Calculated properties

Formula & Space group & Functional & Result \\
\hline
HfTi2AlN & Cmcm, #63 & DFT (PBEsol) & density of electronic states g(E) within roughly 0.4 eV on either side of the Fermi level 0.564 states/eV per atom; maximum phonon frequency at Γ (simulation cell) 594.6 cm⁻¹ \\
ZrTiSeTe3 & Pm, #6 & M11-L & density of electronic states g(E) within roughly 0.4 eV on either side of the Fermi level 0.376 states/eV per atom \\